DFT results

Q: What does DFT (r2SCAN) give for Sc$_2$HfN$_3$ (Immm)?
A: The K$_0$ is 236 GPa.

Task: estimate the DFT-PBEsol result for Ta3In5Pb2Bi5 (P4/nmm).
Answer: K$_0$ 48 GPa

Q: What does DFT (r2SCAN) give for GaGe2As (R3m)?
A: The K$_0$ is 71 GPa.

Task: estimate the DFT (r2SCAN) result for Ca2OBr2 (P21/m).
Answer: K$_0$ 25 GPa

Q: What does DFT (r2SCAN) give for ScBe$_2$C$_2$ (P-3m1)?
A: The K$_0$ is 184 GPa.

Task: estimate the r²SCAN+rVV10 result for Sr5CaSn2Se4S4 (Cm).
Answer: K$_0$ 45 GPa

Q: What does DFT (r2SCAN) give for Hf2TiN3 (I4/mmm)?
A: The K$_0$ is 276 GPa.

Q: What does DFT (r2SCAN) give for Pd$_2$S (P4$_2$/nnm)?
A: The K$_0$ is 114 GPa.

Q: What does DFT (r2SCAN) give for ZrSn$_2$O$_6$ (Pbcn)?
A: The K$_0$ is 189 GPa.

Q: What does DFT (r2SCAN) give for LiSc$_2$O$_3$ (Immm)?
A: The K$_0$ is 160 GPa.

Q: What does DFT (r2SCAN) give for ordered Zr$_{0.25}$Ti$_{0.75}$B$_2$ (P6/mmm)?
A: The K$_0$ is 255 GPa.

Task: estimate the DFT (r2SCAN) result for TiW3Re4 (Im-3m).
Answer: K$_0$ 329 GPa

Q: What does r²SCAN+rVV10 give for Ca$_3$Bi$_2$Te$_6$ (R-3m)?
A: The K$_0$ is 34 GPa.

Q: What does DFT (r2SCAN) give for LiAl$_2$TaN$_4$ (Pmn2$_1$)?
A: The K$_0$ is 142 GPa.

Task: estimate the DFT (r2SCAN) result for ZnB₄N₄ (No. 164).
Answer: K$_0$ 114 GPa

Q: What does DFT (r2SCAN) give for Hf2CI2 (P-3m1)?
A: The K$_0$ is 40 GPa.

Task: estimate the DFT (r2SCAN) result for CsPt$_9$AgSiSb$_2$ (Amm2).
Answer: K$_0$ 81 GPa

Q: What does r²SCAN+rVV10 give for BiCd$_2$SbI$_4$ (R3m)?
A: The K$_0$ is 19 GPa.

Task: estimate the r²SCAN+U result for CmVO$_4$ (I4$_1$/amd).
Answer: K$_0$ 127 GPa

Q: What does DFT (r2SCAN) give for magnesium thioaluminate (Fd-3m)?
A: The K$_0$ is 87 GPa.

Q: What does DFT (r2SCAN) give for Bi$_4$AsO$_4$Te (Cmmm)?
A: The K$_0$ is 73 GPa.

Task: estimate the DFT (r2SCAN) result for Ca$_2$Ru$_2$O$_7$ (Ima2).
Answer: K$_0$ 158 GPa

Q: What does DFT (r2SCAN) give for LuLF (I4$_1$/amd)?
A: The K$_0$ is 91 GPa.
In experiments on LiLuF4 (scheelite, I41/a), the bulk modulus is 85 GPa (298 K, Birch-Murnaghan fit, synchrotron powder XRD).

Task: estimate the r²SCAN+rVV10 result for PrNdTe$_2$ (R3m).
Answer: K$_0$ 63 GPa